{"compound": "indium(III) selenide (In2Se3)", "space_group": "No. 9", "system": "at 600 K", "method": "r²SCAN+rVV10", "lattice contribution to the thermal conductivity along a within one grain of size 100 nm [W m⁻¹ K⁻¹]": 0.89, "lattice thermal conductivity κ_L of an individual 100 nm crystallite along the b axis [W m⁻¹ K⁻¹]": 0.67, "single-grain lattice thermal conductivity κ_l (c axis, 100 nm grain) [W m⁻¹ K⁻¹]": 0.95}
{"compound": "As2P", "space_group": "No. 8", "method": "r²SCAN+rVV10 and r²SCAN", "Tr(ε_∞)/3": 12.43}
{"compound": "NaNbO2", "space_group": "No. 194", "system": "mobile electrons", "method": "HSE06 + spin-orbit coupling", "Seebeck coefficient α for a doping density of 1e+18/cm³ at 600 K [μV/K]": -780, "Seebeck coefficient α for a doping density of 1e+19/cm³ at 600 K [μV/K]": -582, "Seebeck coefficient α for a doping density of 1e+20/cm³ at 600 K [μV/K]": -385, "Seebeck coefficient α for a doping density of 1e+21/cm³ at 600 K [μV/K]": -197}
{"compound": "zirconium trichloride (ZrCl3)", "space_group": "No. 193", "experiment": "ZrCl3 (phase not stated): formation enthalpy -179 kcal/mol, or -1.94 eV/atom (single crystal, 298.15 K)", "method": "r²SCAN+rVV10", "formation enthalpy [eV per atom]": -2.1}
{"compound": "LiTa3O8", "space_group": "No. 14", "method": "DFT (r2SCAN)", "rms displacement u_rms of O along [100] at T = 298 K [Å]": 0.078, "r.m.s. amplitude of vibration of oxygen parallel to the b axis at 298 K [Å]": 0.075, "rms vibrational amplitude of oxygen in the c direction at 298 K [Å]": 0.078}
{"compound": "aluminum tetraoxycarbide (Al4CO4)", "space_group": "No. 36", "system": "mobile electrons", "method": "PBEsol on HSE06 bands", "total DOS mass m_d* at T = 300 K [m0]": 0.40, "effective density of states (300 K) [×10¹⁹ per cm³]": 0.63, "S (model, 1e18 cm⁻³, 300 K) [μV/K]": -330, "calculated maximum power factor S²σ at T = 300 K [μW/(cm K²)]": 6.4, "high-frequency dielectric constant": 3.00, "ε_s": 5.9}
{"compound": "Gd4B4O11F2", "space_group": "No. 15", "method": "DFT (r2SCAN)", "mean Gd on-site force constant [N/m]": 207, "mean B on-site force constant [N/m]": 554, "mean O on-site force constant [N/m]": 333, "mean F on-site force constant [N/m]": 78}
{"compound": "wurtzite indium arsenide", "space_group": "No. 186", "system": "p-type transport", "method": "r²SCAN + spin-orbit coupling", "remark": "The undoped crystal's own electrons and holes change the coefficient by 10 μV/K or more up to 10¹⁸ per cm³ at 300 K, up to 10¹⁹ at 600 K and up to 10¹⁹ at 900 K, and the second set's often at heavier doping and lower temperature too. Those values, of which some even have their sign reversed, hang on the gap, and on giving electrons and holes the same relaxation time. r2SCAN usually makes a gap too narrow. HSE06 gives these bands a gap of 0.36 eV", "maximum PF/τ at 300 K [×10¹⁰ W/(m K² s)]": 4.8, "maximum PF/τ at 600 K [×10¹⁰ W/(m K² s)]": 18, "maximum PF/τ at 900 K [×10¹⁰ W/(m K² s)]": 36}
{"compound": "HfFeIrGa", "space_group": "No. 216", "method": "DFT (r2SCAN)", "remark": "may be too low, without LO-TO splitting", "phonon cut-off frequency ν_max [1/cm]": 233}
{"compound": "NbV2O6", "space_group": "No. 1", "method": "r²SCAN+U", "net spin moment [μB per atom]": 0.0}
{"compound": "YMoB4", "space_group": "No. 55", "method": "HSE06 + spin-orbit coupling", "n_i(300 K) [cm⁻³]": 1.4e+15, "n_i(600 K) [cm⁻³]": 9e+17, "n_i(900 K) [cm⁻³]": 1.1e+19}
{"compound": "SrVO3", "space_group": "No. 11", "system": "at 600 K", "method": "r²SCAN+U", "median mean free path of heat-carrying phonons [nm]": 12, "κ-weighted median phonon speed [km s⁻¹]": 3.0, "median lifetime of heat-carrying phonons [ps]": 3.4}
{"compound": "LiBiO2", "space_group": "No. 72", "method": "hybrid DFT (HSE06)", "high-frequency dielectric constant": 4.75, "refractive index n": 2.18, "birefringence δ": 0.349, "reflectance R (hν < E_g)": 0.138, "clamped-ion polarisability [Å³ per formula unit]": 7.43}
{"compound": "Zn2SnGeAs4", "space_group": "No. 82", "method": "HSE06 + spin-orbit coupling", "Seebeck coefficient α at 600 K without doping [μV/K]": -492, "Seebeck coefficient α at 900 K without doping [μV/K]": -315}
{"compound": "Ag2CuMnO4", "space_group": "No. 10", "system": "at 300 K", "method": "r²SCAN+U", "median phonon group velocity (heat-carrying modes, κ_max direction) [km s⁻¹]": 2.3, "median lifetime of the phonons responsible for heat conduction along the easiest heat-flow direction [ps]": 5.9}
{"compound": "Ti2Ag", "space_group": "I4/mmm", "system": "at 600 K", "method": "DFT (r2SCAN)", "median heat-carrier speed in the least thermally conductive direction [km s⁻¹]": 2.4, "median lifetime of heat-carrying phonons along the direction of lowest thermal conductivity [ps]": 5.2}